First-principles data

LaBiMg₄O₈ [P222₁, #17] (no spin) was studied in r²SCAN, where its volume equals 13 Å³ per atom. Within r²SCAN, the (170) face of Ho₂NiIn [Cmcm, #63] (no spin) is found to have a surface energy of 1.2 J/m². Within r²SCAN+rVV10, NaC₆H₃O₅N₂·H₂O [C2, #5] is found to have a magnetic moment of 0.0 μB per atom. The Siᵢ defect in Pr₃Th₅As₈ [R3̄m, #166] was studied in r²SCAN+rVV10 (remark: sensitive to the k-mesh), where its binding energy of one added Si atom equals -3.20 eV. Within r²SCAN, ScHf₇O₁₆ [Fm3̄m, #225] is found to have a density of 9.93 g/cm³, an energy above competing phases of 116 meV/atom, a cohesive energy of 7.53 eV/atom and a states at Fermi level of 0.22 per eV per atom. Li₇Ta₅O₁₆ [P1, #1] (no spin) was studied in r²SCAN+U, where its density equals 6.39 g/cm³. ZnSc₄N₃ [P6₃/mmc, #194] was studied in r²SCAN, where its largest atomic moment equals 0.04 μB, its magnetisation equals 0.03 T and its size of the spin polarisation at Fermi level equals 42 %. Within the study of doping limits (r²SCAN, against HSE06's band edges), AgMg2AlS4 [I-42m] is found to have a n-type doping limit below the conduction-band bottom of 1.12 eV and a p-type doping limit above the valence-band top of 0.74 eV. In₂SnO₅ [Pnma, #62] was studied in HSE06, where its calculated band gap equals 2.5 eV. Within r²SCAN+rVV10, Sc₂SnS [R3̄m, #166] is found to have a shear modulus of 33 GPa and a Young's modulus of 88 GPa. Within r²SCAN, the (001) face of MnCoB [Fmmm, #69] is found to have a surface energy of 2.7 J/m². Fe3Ni3Pt2 [Pmmm] was studied in r²SCAN, where its bulk modulus equals 209 GPa.